Simulation summary

When neutral antisite aluminum on the gallium sublattice in AlGaIn2As4 (Pmm2, #25) (32-atom host supercell, chemical potentials taken from the elemental phases) is calculated with PET-OMat-S+D3(BJ) (machine-learned potential), the E_f is -0.2 eV.

We ran PBE+D3(BJ) on a neutral Mo vacancy (site 3 of 3) in WMo3S4Se4 (P3m1) (36-atom cell, from the pure elements) and found that its E_f is 5.8 eV.

When neutral antisite sulfur on the selenium sublattice in a sheet of Ga2SeS (36-atom host supercell, chemical potentials taken from the elemental phases) is calculated with PBEsol, the E_f is -0.3 eV.

When a neutral vacancy on the tin sublattice (next to 6 S) in Sn3TiS7Se (Cm, #8) (24-atom host supercell, chemical potentials taken from the elemental phases) is calculated with r2SCAN, the E_f is 2.3 eV.

When a neutral native selenium interstitial in Pt2S2SeTe (Pm, #6) (24-atom host supercell, chemical potentials taken from the elemental phases) is calculated with optB88-vdW (remark: doubtful: it includes the strain energy of another functional's geometry), the E_f is 3.6 eV.

When a neutral vacancy on the boron sublattice (next to 2 As and 2 P) in B3P2As (I-4m2, #119) (30-atom host supercell, chemical potentials taken from the elemental phases) is calculated with r2SCAN, the E_f is 3.5 eV.

When neutral antisite sulfur on the selenium sublattice (site 4 of 5) in MoW4S5Se5 (Cm, #8) (30-atom host supercell, chemical potentials taken from the elemental phases) is calculated with PBEsol (remark: doubtful: it includes the strain energy of another functional's geometry), the E_f is -0.7 eV.

When a neutral vacancy on the silicon sublattice (next to 3 Hf, 9 Si and 2 Ti) in TiHfSi4 (F222, #22) (36-atom host supercell, chemical potentials taken from the elemental phases) is calculated with PBE, the E_f is 2.3 eV.